Calculations on a Ga atom (bonded to 5 O; 2.45 Å from the defect) at interstitial H (charge -1; as a hydroxyl; nearest metals Zn at 2.4 Å, Ga at 2.4 Å, Ga at 2.5 Å, In at 2.7 Å and Zn at 2.7 Å) in amorphous phase of InGaZnO<sub>4</sub> (270 K/ps quench) with LAK on r²SCAN geometries (remark: such values missed their lab check; a learned potential made the glass; the structure isn't a minimum in HSE06; it may ionize in a larger cell; metals trap two of the electrons, and in HSE06 such forms are almost never as stable as charge +1) yield a ⁷¹Ga quadrupolar coupling constant C_Q of 2.9 MHz.
With HSE06 on r²SCAN geometries, we obtain for a Ga atom (bonded to 4 O; 3.25 Å from the defect) at an O vacancy (charge 0; the missing O was bonded to 1 Ga and 2 Zn; nearest metals Ga at 1.5 Å, Zn at 1.6 Å, Zn at 1.7 Å, Zn at 3.2 Å and Ga at 3.3 Å) in amorphous 1:1:2 indium-gallium-zinc oxide (remark: such values missed their lab check; a learned potential made the glass) a ⁷¹Ga quadrupolar coupling constant C_Q of 13.8 MHz.
Calculations on a Ga atom (bonded to 4 O; 2.96 Å from the defect) at an O vacancy (charge 0; the missing O was bonded to 1 In and 2 Ga; nearest metals Ga at 1.6 Å, Ga at 1.7 Å, In at 2.0 Å, Ga at 3.0 Å and Ga at 3.3 Å) in amorphous In-Ga-Zn oxide (In:Ga:Zn = 1:4:1) with r2SCAN meta-GGA (remark: such values missed their lab check; a learned potential made the glass) yield a ⁷¹Ga quadrupolar coupling constant C_Q of 12.8 MHz and a η (EFG) of 0.81.
Calculations on a Ga atom (bonded to 5 O at 1.92 to 1.97 Å) in amorphous Ga2O3 (defect-free, quenched sample 4) with LAK on r²SCAN geometries (remark: such values missed their lab check; a learned potential made the glass) yield a ⁷¹Ga quadrupolar coupling constant C_Q of 16.3 MHz.
With LAK on r²SCAN geometries, we obtain for a Ga atom (neighbours O at 1.83, 1.87 and 1.95 Å; H at 1.53 Å; nearest metal Zn at 2.78 Å; 1.53 Å from the defect) at an O vacancy holding one H (charge -1; as H on metal; the missing O was bonded to 1 Ga and 2 Zn; nearest metals Zn at 1.6 Å, Ga at 1.6 Å, Zn at 2.2 Å, Zn at 2.6 Å and In at 3.3 Å) in amorphous In-Ga-Zn oxide (In:Ga:Zn = 2:1:1) (remark: such values missed their lab check; a learned potential made the glass; the structure isn't a minimum in HSE06; it may ionize in a larger cell; metals trap two of the electrons, and in HSE06 such forms are almost never as stable as charge +1; the sign means little, as η is near 1) a ⁷¹Ga quadrupolar coupling constant C_Q of 27.9 MHz and a η (EFG) of 0.97.
With r2SCAN meta-GGA, we obtain for a Ga atom (bonded to 4 O; 3.11 Å from the defect) at an O vacancy (charge +2; the missing O was bonded to 4 Zn; nearest metals Zn at 1.9 Å, Zn at 2.4 Å, Zn at 2.7 Å, Zn at 2.8 Å and Ga at 3.1 Å) in amorphous Ga-Zn oxide (Ga:Zn = 1:5) (remark: such values missed their lab check; a learned potential made the glass; includes a lasting rearrangement of the glass) a ⁷¹Ga quadrupolar coupling constant C_Q of -17.4 MHz and a η (EFG) of 0.51.
Calculations on a Ga atom (bonded to 4 O; to 5 O without the defect; 3.35 Å from the defect) at an O vacancy holding one H (charge -1; as H on metal; the missing O was bonded to 1 In, 1 Ga and 2 Zn; nearest metals Ga at 1.5 Å, In at 1.9 Å, Zn at 2.2 Å, In at 3.0 Å and In at 3.6 Å) in amorphous 2:1:2 indium-gallium-zinc oxide with r2SCAN meta-GGA (remark: such values missed their lab check; a learned potential made the glass; metals trap two of the electrons, and in HSE06 such forms are almost never as stable as charge +1) yield a ⁷¹Ga quadrupolar coupling constant C_Q of -20.4 MHz and a η (EFG) of 0.43.
With r²SCAN with semicore states, we obtain for a Ga atom (bonded to 5 O at 1.86 to 2.06 Å) in a-GaZnO (Ga:Zn = 5:1) (quenched, defect-free, sample ID 2) (remark: such values missed their lab check; a learned potential made the glass) a ⁷¹Ga quadrupolar coupling constant C_Q of -18.0 MHz.
Calculations on a Ga atom (bonded to 4 O; 3.00 Å from the defect) at interstitial H (charge -1; as H on metal; nearest metals Ga at 1.6 Å, Zn at 1.8 Å, Ga at 3.0 Å, Ga at 3.3 Å and Zn at 3.4 Å) in amorphous 1:3:2 indium-gallium-zinc oxide with HSE06 on r²SCAN geometries (remark: such values missed their lab check; a learned potential made the glass; usually not the lowest form at this charge) yield a ⁷¹Ga quadrupolar coupling constant C_Q of 20.8 MHz.
With r2SCAN meta-GGA, we obtain for a Ga atom (bonded to 4 O; 2.37 Å from the defect) at interstitial H (charge -1; as a hydroxyl; nearest metals Ga at 2.4 Å, In at 2.6 Å, In at 2.7 Å, In at 2.8 Å and In at 3.2 Å) in amorphous 4:1:1 indium-gallium-zinc oxide (remark: such values missed their lab check; a learned potential made the glass; metals trap two of the electrons, and in HSE06 such forms are almost never as stable as charge +1; includes a lasting rearrangement of the glass; the sign means little, as η is near 1) a ⁷¹Ga quadrupolar coupling constant C_Q of -18.2 MHz and a η (EFG) of 1.
With r2SCAN meta-GGA, we obtain for a Ga atom (bonded to 4 O; 3.25 Å from the defect) at an O vacancy (charge 0; the missing O was bonded to 1 In, 1 Ga and 2 Zn; nearest metals Ga at 1.7 Å, Zn at 1.8 Å, Zn at 1.9 Å, In at 2.6 Å and Ga at 3.3 Å) in amorphous 3:1:2 indium-gallium-zinc oxide (remark: such values missed their lab check; a learned potential made the glass) a ⁷¹Ga quadrupolar coupling constant C_Q of -11.1 MHz and a η (EFG) of 0.71.
With HSE06 on r²SCAN geometries, we obtain for a Ga atom (bonded to 5 O at 1.85 to 2.31 Å) in amorphous 4:2:3 indium-gallium-zinc oxide (quenched, defect-free, sample ID 6) (remark: such values missed their lab check; a learned potential made the glass) a ⁷¹Ga quadrupolar coupling constant C_Q of 17.5 MHz.
Calculations on a Ga atom (bonded to 4 O; 3.92 Å from the defect) at an O vacancy (charge +2; the missing O was bonded to 1 Ga and 2 Zn; nearest metals Ga at 1.8 Å, Zn at 2.1 Å, Zn at 2.2 Å, Ga at 3.2 Å and Zn at 3.5 Å) in a-GaZnO (Ga:Zn = 1:1) with HSE06 on r²SCAN geometries (remark: such values missed their lab check; a learned potential made the glass) yield a ⁷¹Ga quadrupolar coupling constant C_Q of 15.3 MHz.
With r2SCAN meta-GGA, we obtain for a Ga atom (bonded to 4 O at 1.80 to 1.89 Å) (the higher in coupling of 2 such) in a-InGaO (In:Ga = 1:1) (quenched, defect-free, sample ID 4) (remark: such values missed their lab check; a learned potential made the glass) a ⁷¹Ga quadrupolar coupling constant C_Q of -14.0 MHz and a η (EFG) of 0.39.
Calculations on a Ga atom (bonded to 4 O at 1.83 to 1.86 Å) (the highest in coupling of 3 such) in a-InGaO (In:Ga = 1:5) (quenched, defect-free, sample ID 2) with HSE06 on r²SCAN geometries (remark: such values missed their lab check; a learned potential made the glass) yield a ⁷¹Ga quadrupolar coupling constant C_Q of 22.1 MHz.
Calculations on a Ga atom (bonded to 4 O at 1.80 to 1.88 Å) in amorphous In-Ga-Zn oxide (In:Ga:Zn = 1:2:1) (defect-free, quenched sample 4) with r²SCAN with semicore states (remark: such values missed their lab check; a learned potential made the glass) yield a ⁷¹Ga quadrupolar coupling constant C_Q of -24.4 MHz.
With HSE06 on r²SCAN geometries, we obtain for a Ga atom (bonded to 4 O; 3.87 Å from the defect) at an O vacancy holding one H (charge +1; as H on metal; the missing O was bonded to 1 In and 2 Zn; nearest metals Zn at 1.8 Å, In at 2.0 Å, Zn at 3.0 Å, Zn at 3.1 Å and Ga at 3.1 Å) in amorphous In-Ga-Zn oxide (In:Ga:Zn = 1:1:4) (remark: such values missed their lab check; a learned potential made the glass) a ⁷¹Ga quadrupolar coupling constant C_Q of -14.8 MHz.
Calculations on a Ga atom (bonded to 5 O at 1.85 to 1.99 Å) in a-GaZnO (Ga:Zn = 2:1) (quenched, defect-free, sample ID 2) with LAK on r²SCAN geometries (remark: such values missed their lab check; a learned potential made the glass) yield a ⁷¹Ga quadrupolar coupling constant C_Q of 18.8 MHz.